Simulation summary

Mg-Co-Ni-Al compound Mg₃CoNiAl (space group F-43m)
functional: r2SCAN
ΔEf: -0.20 eV/atom

SrCuZnF₇ (strontium copper zinc fluoride) (space group C2/c)
functional: r2SCAN
ΔEf: -2.70 eV/atom

Mg3TiSe5 (space group P-4m2)
functional: r2SCAN+rVV10
ΔEf: -1.23 eV/atom

Sc-Fe-Sn compound ScFe₂Sn (space group Fm-3m), spin polarization neglected
functional: r2SCAN
ΔEf: 0.14 eV/atom

FePd2Ge3 (space group Pnma)
functional: r2SCAN
ΔEf: -0.24 eV/atom

Ta₃Sb₄ (tantalum antimonide) (space group I-43d)
functional: r2SCAN+rVV10
ΔEf: 0.44 eV/atom

AuCAs (space group Pm)
functional: r2SCAN+rVV10
ΔEf: 0.03 eV/atom

CrMoN₂ (chromium molybdenum nitride) (space group P-1)
functional: r2SCAN
ΔEf: -0.65 eV/atom

MgInAlO₄ (magnesium indium aluminum oxide) (space group P4₁22)
functional: r2SCAN
ΔEf: -2.64 eV/atom

In₂Ge₂Te₅ (space group P-31m)
functional: r2SCAN+rVV10
ΔEf: -0.23 eV/atom

Li5NbO4 (space group P2/c)
functional: r2SCAN
ΔEf: -2.09 eV/atom

Hf₆Ge (hafnium germanide) (space group C2/m)
functional: r2SCAN
ΔEf: -0.26 eV/atom

PtWO₄ (platinum tungsten oxide) (space group P2₁/m), spin polarization neglected
functional: B3LYP
ΔEf: -1.58 eV/atom

AgGaSnO₂ (silver gallium tin oxide) (space group P1)
functional: r2SCAN+rVV10
ΔEf: -1.31 eV/atom

Ni₂OH₂ (space group Cmm2)
functional: r2SCAN+rVV10
ΔEf: -0.59 eV/atom

Mn₇C (manganese carbide) (space group P4/mmm)
functional: r2SCAN
ΔEf: -0.02 eV/atom

Ge₂SbTe₂ (space group R3m)
functional: vdW-DF3-opt2
ΔEf: -0.07 eV/atom

Bi₂SnTe₅ (bismuth tin telluride) (space group P1)
functional: r2SCAN+rVV10
ΔEf: -0.23 eV/atom

NiAgPS₄ (space group I4/mcm)
functional: r2SCAN+rVV10
ΔEf: -0.23 eV/atom

ZnBe₂Te₃ (zinc beryllium telluride) (space group Imm2)
functional: r2SCAN+rVV10
ΔEf: -0.48 eV/atom

MoCrAl₂Ge₂ (molybdenum chromium aluminum germanide) (space group C2)
functional: r2SCAN
ΔEf: -0.17 eV/atom

YBiIrSe₅ (yttrium bismuth iridium selenide) (space group C2/m)
functional: r2SCAN+rVV10
ΔEf: -0.84 eV/atom

Co2Ni4B (space group C2/m)
functional: r2SCAN
ΔEf: -0.09 eV/atom

SrNb₂O₅ (strontium niobium oxide) (space group P2/m)
functional: r2SCAN
ΔEf: -3.01 eV/atom